Simulation summary

| crystal | case | theory | remark | isotropic Zr-91 hyperfine coupling of the atom with the most spin (charge state +1) [MHz] |
|---|---|---|---|---|
| missing O atom near the interface of amorphous ZrO2 with amorphous SiO2 | 4.0 Å from interface 2 in a-ZrO2, coordinated by 3 Zr | HSE06 | one site in one model; this method missed its lab check | -180.7 |